DFT results

crystal & space group & system & method & remark & WF [eV] & experimental value \\
\hline
Ta & Im-3m & (001) surface, 6.6 Å film & PBE & - & 3.85 & work function = 4.15 eV (single crystal, (001) face) \\
(110)-oriented rock-salt ScS surface & Fm$\bar{3}$m, #225 & 7.3 Å thick & r2SCAN & - & 3.07 & - \\
(001)-oriented triclinic RuP$_4$ surface & - & 4.7 Å thick & PBE & - & 4.83 & - \\
CaSi & - & (001) film, about 10 Å thick & r2SCAN & - & 3.51 & - \\
(11$\bar{2}$0)-oriented rhombohedral NaMoSO surface & R3m, #160 & 6.1 Å thick & PBEsol & - & 3.09 & - \\
(100)-oriented tetragonal CaNi$_2$P$_2$ surface & I4/mmm, #139 & 7.7 Å thick & r2SCAN & - & 3.90 & - \\
rhombohedral Bi$_3$Se$_4$ & R$\bar{3}$m, #166 & freestanding sheet, 2 ML & PBE+D4 & - & 4.54 & - \\
hexagonal WSi2 & P6422 & (0001) surface, 11.1 Å film & PBE & - & 4.35 & WSi2 (I4/mmm): work function = 4.7 eV (approximate mid-value of reported values) \\
ScHfCu2 & P4/mmm & (110) surface, 11.3 Å film & r2SCAN & - & 3.82 & - \\
(11$\bar{2}$0)-oriented trigonal AuCuSn$_2$ surface & P$\bar{3}$m1, #164 & 8.6 Å thick & LDA & - & 4.58 & - \\
Au & - & slab cut parallel to the (111) plane, approximately 9 Å thick & r2SCAN & - & 4.96 & - \\
(110)-oriented NaCl-type HfC surface & - & 14.5 Å thick & PBE & - & 3.57 & HfC (Fm-3m): work function = 3.4 eV \\
MgAl & R-3m & (11-20) surface, 9.2 Å film & PBEsol & - & 3.58 & - \\
Sc4AlInN6 & C2/m & (010) surface, 4.7 Å film & PBEsol & - & 3.31 & - \\
(10$\bar{1}$0)-oriented trigonal Hf$_3$CN$_2$ surface & P$\bar{3}$m1, #164 & 11.2 Å thick & PBEsol & - & 4.06 & - \\
(0001)-oriented hcp Ag surface & - & 4.7 Å thick & LDA & doubtful: the k-mesh, or the interpolation on it, may be too coarse & 4.91 & Ag (Fm-3m): work function = 4.3 eV (approximate) \\
tetragonal Fe$_2$SSe & P4mm, #99 & freestanding sheet, 1 ML & rev-vdW-DF2 & doubtful & 4.99 & - \\
WMo$_2$ & - & slab cut parallel to the (010) plane, around 9 Å thick, {110} surface in the parent cubic setting, substitutional Re on the outermost Mo sites & PBEsol & - & 4.98 & - \\
(10$\bar{1}$0)-oriented rhombohedral MgAg surface & R$\bar{3}$m, #166 & 3.4 Å thick & PBE & - & 3.32 & - \\
(100)-oriented orthorhombic Nb$_2$C surface & Pnma, #62 & 16.3 Å thick & PBEsol & - & 3.34 & - \\
VMn & Pm-3m & (110) surface, 11.9 Å film & PBEsol & doubtful & 4.85 & - \\
(100)-oriented orthorhombic Ag$_2$SnTe$_3$ surface & Imm2, #44 & 6.8 Å thick & LDA & - & 5.17 & - \\
(010)-oriented monoclinic ZrTiSi$_2$ surface & P2$_1$/m, #11 & 3.7 Å thick & r2SCAN & - & 4.04 & - \\
(10$\bar{1}$0)-oriented Ru surface & - & 11.8 Å thick & PBE & - & 4.79 & work function = 4.6 eV (single crystal, (10-10) face, recommended from several methods) \\